Compound; Symmetry; Case; Theory; N(E) within ~0.4 eV of EF [states/eV per atom]
Ba7LaBi2Se4; P1; middle pair; HISS; 0.574